DFT results

formula & space group & theory & remark & energy relative to the composition-weighted average of TaTiN2 and TaTiP2 in their P4/mmm forms [meV/atom] \\
\hline
Ta2Ti2PN3 & I4/mmm & r²SCAN+rVV10 & doubtful: it includes the strain energy of another functional's geometry & 286.2 \\